{"formula": "tetragonal Y2O2ClI", "sg": "P4mm, tetragonal", "xc": "DFT-PBEsol", "shear modulus (Hill average) [GPa]": 23.97, "Young's modulus (Hill average) [GPa]": 57.28, "elastic constant C11 [GPa]": 146.3, "elastic constant C12 [GPa]": 30.63, "elastic constant C13 [GPa]": 14.72}
{"formula": "cubic Mg6In2N", "sg": "Fm-3m, cubic", "xc": "PET-OMAD-S (machine-learned potential)", "shear modulus (Hill average) [GPa]": 24.97, "Young's modulus (Hill average) [GPa]": 64.21, "elastic constant C11 [GPa]": 74.44, "elastic constant C12 [GPa]": 37.73, "elastic constant C44 [GPa]": 30.69, "Poisson's ratio (Hill average)": 0.286}
{"formula": "rhombohedral ordered In0.8Al0.2As", "sg": "R3m, rhombohedral", "xc": "MACE-MPA-0 (machine-learned potential)", "shear modulus (Hill average) [GPa]": 22.02, "Young's modulus (Hill average) [GPa]": 58.23, "elastic constant C11 [GPa]": 91.14, "elastic constant C12 [GPa]": 39.64, "elastic constant C13 [GPa]": 32.81, "elastic constant C33 [GPa]": 99.52}
{"formula": "tetragonal TaPd6Al", "sg": "P4/mmm, tetragonal", "xc": "MACE-MPA-0 (machine-learned potential)", "shear modulus (Hill average) [GPa]": 87.57, "Young's modulus (Hill average) [GPa]": 228.5, "elastic constant C11 [GPa]": 287.2, "elastic constant C12 [GPa]": 155.1, "elastic constant C13 [GPa]": 149.4, "elastic constant C33 [GPa]": 271.6}
{"formula": "tetragonal ordered Pt3In0.5Al0.5", "sg": "P4/mmm, tetragonal", "xc": "SevenNet-0 (machine-learned potential)", "shear modulus (Hill average) [GPa]": 42.03, "Young's modulus (Hill average) [GPa]": 118.0, "elastic constant C11 [GPa]": 245.9, "elastic constant C12 [GPa]": 192.2, "elastic constant C13 [GPa]": 180.7, "elastic constant C33 [GPa]": 241.3}
{"formula": "Cs2FeF5", "sg": "P4/mmm", "xc": "DFT-PBEsol", "shear modulus (Hill average) [GPa]": 13.08, "Young's modulus (Hill average) [GPa]": 33.18, "highest zone-centre vibration of the computed cell [cm⁻¹]": 493.3, "largest spin moment on one atom [μB]": 3.963, "Poisson's ratio (Hill average)": 0.269, "longitudinal speed of sound in a polycrystal [km/s]": 3.195}
{"formula": "monoclinic Mg2Bi2O7", "sg": "C2/m, monoclinic", "xc": "DFT-PBEsol", "shear modulus (Hill average) [GPa]": 24.25, "Young's modulus (Hill average) [GPa]": 66.14, "Poisson's ratio (Hill average)": 0.364, "longitudinal speed of sound in a polycrystal [km/s]": 4.383, "transverse speed of sound in a polycrystal [km/s]": 2.029}
{"formula": "orthorhombic Zr2Cu4Si3Ge", "sg": "Amm2, orthorhombic", "xc": "MACE-MPA-0 (machine-learned potential)", "shear modulus (Hill average) [GPa]": 67.23, "Young's modulus (Hill average) [GPa]": 174.3, "highest zone-centre vibration of the computed cell [cm⁻¹]": 490.2, "energy of mixing from ZrCu2Si2 and ZrCu2Ge2 in the I4/mmm structure [meV/atom]": -1.378, "Poisson's ratio (Hill average)": 0.296, "longitudinal speed of sound in a polycrystal [km/s]": 5.884}
{"formula": "tetragonal TaPt2Ni", "sg": "I4/mmm, tetragonal", "xc": "SevenNet-l3i5 (machine-learned potential)", "shear modulus (Hill average) [GPa]": 52.52, "Young's modulus (Hill average) [GPa]": 145.9, "elastic constant C11 [GPa]": 259.1, "elastic constant C12 [GPa]": 204.4, "elastic constant C13 [GPa]": 189.3, "elastic constant C33 [GPa]": 287.3}
{"formula": "In3AlP3Bi", "sg": "Cm", "xc": "PET-OMat-S+D3(BJ) (machine-learned potential)", "shear modulus (Hill average) [GPa]": 23.41, "Young's modulus (Hill average) [GPa]": 61.63, "Poisson's ratio (Hill average)": 0.317, "longitudinal speed of sound in a polycrystal [km/s]": 4.071, "transverse speed of sound in a polycrystal [km/s]": 2.110, "elastic Debye temperature [K]": 235.6}
{"formula": "monoclinic FeCo2Ni5", "sg": "P2/m, monoclinic", "xc": "EAM (force field)", "shear modulus (Hill average) [GPa]": 71.95, "Young's modulus (Hill average) [GPa]": 189.2, "highest zone-centre vibration of the computed cell [cm⁻¹]": 315.8, "energy of mixing from Co3Ni5 and Fe3Ni5 in the P2/m structure [meV/atom]": -2.081, "Poisson's ratio (Hill average)": 0.315, "longitudinal speed of sound in a polycrystal [km/s]": 5.508}
{"formula": "CdZn3S2Se2", "sg": "Pm", "xc": "Stillinger-Weber (force field)", "shear modulus (Hill average) [GPa]": 33.61, "Young's modulus (Hill average) [GPa]": 87.33, "Poisson's ratio (Hill average)": 0.299, "longitudinal speed of sound in a polycrystal [km/s]": 4.899, "transverse speed of sound in a polycrystal [km/s]": 2.622, "elastic Debye temperature [K]": 308.7}
{"formula": "cubic Rb2Pt", "sg": "Fm-3m, cubic", "xc": "PET-MAD-S 1.6+D3(BJ) (machine-learned potential)", "shear modulus (Hill average) [GPa]": 6.72, "Young's modulus (Hill average) [GPa]": 17.95, "elastic constant C11 [GPa]": 31.07, "elastic constant C12 [GPa]": 11.65, "elastic constant C44 [GPa]": 5.24, "Poisson's ratio (Hill average)": 0.335}
{"formula": "Cs2AgAuTe2", "sg": "P-6m2", "xc": "BEEF-vdW", "shear modulus (Hill average) [GPa]": 11.80, "Young's modulus (Hill average) [GPa]": 29.83, "elastic constant C11 [GPa]": 49.54, "elastic constant C12 [GPa]": 23.12, "elastic constant C13 [GPa]": 7.82, "elastic constant C33 [GPa]": 27.43}
{"formula": "InAlBAs3", "sg": "Pmn21", "xc": "DFT-PBEsol", "shear modulus (Hill average) [GPa]": 44.01, "Young's modulus (Hill average) [GPa]": 110.8, "Poisson's ratio (Hill average)": 0.259, "Vickers hardness (empirical estimate) [GPa]": 6.646, "longitudinal speed of sound in a polycrystal [km/s]": 5.200}
{"formula": "Ba2Mg3In", "sg": "R-3m", "xc": "SevenNet-0 (machine-learned potential)", "shear modulus (Hill average) [GPa]": 11.26, "Young's modulus (Hill average) [GPa]": 29.14, "elastic constant C11 [GPa]": 40.63, "elastic constant C12 [GPa]": 17.20, "elastic constant C13 [GPa]": 15.78, "elastic constant C33 [GPa]": 34.00}